DFT results

TaNbO5 [I4mm] | HSE06@PBE | theoretical minimum vertical band gap: 3.150 eV